We ran BLYP on Sr2LaCoMnO7 (space group I4mm, tetragonal) and found that its mean density of states in a window of roughly ±0.4 eV centred on EF is 0.310 states/eV per atom, its DOS spin polarization near EF is -38.60 % and its maximum site-projected spin moment is 2.633 μ_B. When a neutral vacancy on the palladium sublattice in Pt2PdNi9 (space group P4/mmm, tetragonal) (48-atom supercell) is calculated with BEEF-vdW, the mean density of states in a window of roughly ±0.4 eV centred on EF is 1.464 states/eV per atom, the DOS spin polarization near EF is -61.09 %, the net magnetic moment of the simulation cell (spin only) is 28.05 μ_B and the maximum site-projected spin moment is 0.721 μ_B. We ran LDA on Ir2Ni3Cu3Al8 (space group P4mm, tetragonal) and found that its mean density of states in a window of roughly ±0.4 eV centred on EF is 0.336 states/eV per atom. We ran LDA on Ti8Ir2Ga (space group C2/m, monoclinic) and found that its mean density of states in a window of roughly ±0.4 eV centred on EF is 1.140 states/eV per atom.